Calculations on rhombohedral Be1 Mg1 Se4 Zn2 (R3m, rhombohedral) with PET-OMAD-S (machine-learned potential) yield a wavenumber of the lowest-lying optical phonon at the Brillouin zone centre (negative if imaginary) of 41.95 1/cm.
With DFT-PBEsol, we obtain for La3NOS2 (C2/m) (+1.5% shear strain between [100] and [010]) an energy difference ΔE with respect to the unstrained lattice of 0.648 meV atom⁻¹ and a shear component of the stress tensor of 0.629 GPa.
With DFT-PBEsol, we obtain for In4BAs5 (R3m) an average volume per atom of 25 Å³/atom.
Calculations on monoclinic B2 Ba1 Mg1 O6 Sr1 (Cm, monoclinic) with DFT-r2SCAN yield a heat of formation of -3.0 eV atom⁻¹.
With DFT-PBEsol, we obtain for wurtzite gallium(III) nitride (P6_3mc, hexagonal) (strained +2.25% in shear between [1-100] and [11-20]) an energy difference ΔE with respect to the unstrained lattice of 1.951 meV atom⁻¹ and a shear component of the stress tensor of 2.457 GPa.
With MS0, we obtain for MgSnO3 (R32) an average volume per atom of 11 Å³/atom.
Calculations on cubic Ta2 Ti1 W1 (F-43m, cubic) with PET-OMAD-S (machine-learned potential) (remark: without LO-TO splitting) yield a highest-frequency Γ mode without LO–TO splitting of 228 1/cm.
Calculations on tetragonal Ce1 Cu1 O1 S1 (P4/nmm, tetragonal) with MACE-MPA-0 (machine-learned potential) yield a wavenumber of the lowest-lying optical phonon at the Brillouin zone centre (negative if imaginary) of 64.85 1/cm.
With DFT-PBEsol, we obtain for hexagonal Au2 In1 Sc1 Si2 (P-6m2, hexagonal) a bulk modulus B of 108 GPa.
With MACE-MPA-0 (machine-learned potential), we obtain for orthorhombic Ag1 Ba1 Ga2 In1 (Imm2, orthorhombic) a wavenumber of the lowest-lying optical phonon at the Brillouin zone centre (negative if imaginary) of 55.45 1/cm.
With PBE0-1/3, we obtain for rhombohedral Al7 As3 P2 Sb2 (R3m, rhombohedral) ((10-10) plane strained biaxially by +3%, remaining dimensions unchanged) a theoretical bandgap of 2.0 eV.
With MACE-MPA-0 (machine-learned potential), we obtain for AuInS2 (P42/m) (remark: without LO-TO splitting) a highest-frequency Γ mode without LO–TO splitting of 307 1/cm.